Q: What does r²SCAN give for Al12 Ga1 Mg16 [Cm]?
A: The number of electrons in occupied 4s states per Ga atom is 1.4, the occupied Ga 4s band center relative to the Fermi level is -6.03 eV, the number of electrons in occupied 4p states per Ga atom is 2.8, the occupied Ga 4p band center relative to the Fermi level is -3.25 eV, the number of electrons in occupied 3p states per Al atom is 3.0 and the occupied Al 3p band center relative to the Fermi level is -3.30 eV.

Q: What does r2SCAN+rVV10 give for Y3In2Te6 [C2/m]?
A: The number of electrons in occupied 4d states per Y atom is 1.9, the number of electrons in occupied 5s states per In atom is 1.7, the occupied In 5s band center relative to the Fermi level is -3.57 eV, the number of electrons in occupied 5p states per In atom is 1.3, the number of electrons in occupied 5s states per Te atom is 1.7 and the occupied Te 5s band center relative to the Fermi level is -10.88 eV.

Task: estimate the r²SCAN result for CrNi14Ge [P4/mmm].
Answer: number of electrons in occupied 3d states per Cr atom 5.0, occupied Cr 3d band center relative to the Fermi level -2.60 eV, number of electrons in occupied 3d states per Ni atom 8.8, occupied Ni 3d band center relative to the Fermi level -2.31 eV, number of electrons in occupied 4s states per Ge atom 1.5 and occupied Ge 4s band center relative to the Fermi level -10.16 eV

Q: What does r2SCAN+rVV10 give for C8H16 [P21/c]?
A: The number of electrons in occupied 2p states per C atom is 3.3, the C 2p-band center vs. VBM (occupied states) is -3.28 eV, the number of electrons in occupied 1s states per H atom is 0.8 and the H 1s-band center vs. VBM (occupied states) is -3.71 eV.

Task: estimate the r²SCAN result for Ga1 K1 O6 Ti2 [C2/c].
Answer: number of electrons in occupied 3d states per Ti atom 2.0, Ti 3d-band center vs. VBM (occupied states) -2.56 eV, number of electrons in occupied 2p states per O atom 4.9 and O 2p-band center vs. VBM (occupied states) -1.79 eV

Q: What does r2SCAN+rVV10 give for Cd1 I8 K3 Tl3 [R3̄m]?
A: The number of electrons in occupied 3p states per K atom is 6.0, the K 3p-band center vs. VBM (occupied states) is -12.98 eV, the number of electrons in occupied 6s states per Tl atom is 2.0, the Tl 6s-band center vs. VBM (occupied states) is -3.84 eV, the number of electrons in occupied 6p states per Tl atom is 0.9 and the number of electrons in occupied 4d states per Cd atom is 10.

Task: estimate the r2SCAN+U result for Bi1 La2 Ni1 O6 [P2₁/c].
Answer: number of electrons in occupied 5d states per La atom 1.1, occupied La 5d band center relative to the Fermi level -3.73 eV, number of electrons in occupied 4f states per La atom 0.2, occupied La 4f band center relative to the Fermi level -2.86 eV, number of electrons in occupied 6s states per Bi atom 1.4 and occupied Bi 6s band center relative to the Fermi level -8.90 eV

Q: What does r2SCAN+U+rVV10 give for Tl2MnBr5 [Cm]?
A: The number of electrons in occupied 6s states per Tl atom is 2.0, the Tl 6s-band center vs. VBM (occupied states) is -3.77 eV, the number of electrons in occupied 6p states per Tl atom is 0.8, the number of electrons in occupied 3d states per Mn atom is 5.2, the Mn 3d-band center vs. VBM (occupied states) is -3.77 eV and the number of electrons in occupied 4p states per Br atom is 5.4.